Computed values

When CrAlZnS4 (Imma) is calculated with r2SCAN meta-GGA, the bulk modulus is 95 GPa.